Computed values

compound & system & theory & remark & E_seg relative to a substitutional site in bulk Cu (negative if bound) [eV] \\
\hline
Ti at the Σ5 (001) twist grain boundary in fcc Cu & substituting for Cu 2.8 Å from the boundary plane, one solute atom per 0.64 nm² & DFT (r2SCAN) & this method missed its lab check & -0.10 \\